With DFT (r2SCAN), we obtain for Li in an interstitial position (Li_{i}) in zinc hafnium nitride ZnHfN2 (P3m1) a volume that one added Li atom takes up of 3.9 Å³ and a change of the cell's net moment with one Li atom added of 0.00 μB.

With DFT (r2SCAN), we obtain for Li in an interstitial position (Li_{i}) in alpha-NbO2 (I4_1/a) a volume that one added Li atom takes up of 3.7 Å³ and a change of the cell's net moment with one Li atom added of 0.00 μB.